* Al-for-Ga substitution with extra F near the interface of a-SiO2 capping a-InGaZnO4 (model 2), in the amorphous InGaZnO4, 2.3 Å away from interface 1: r2SCAN (remark: one site in one model; the glass itself may hold the carrier; the passivant doesn't stay bonded at the defect; includes a wider rearrangement of the stack; its depth differs with its charge; the same calculation in HSE06 missed its lab check) (+1/-1) charge transition level above the VBM of amorphous InGaZnO4 0.08 eV
* C on O's site with added F near the interface of amorphous Al2O3 on amorphous InGaZnO4, 1.2 Å into the amorphous InGaZnO4 from interface 1: TASK (remark: one site in one model; a metastable level in HSE06; the glass itself may hold the carrier; includes a wider rearrangement of the stack; the same calculation in HSE06 missed its lab check) (+2/+1) charge transition level above the VBM of amorphous InGaZnO4 2.07 eV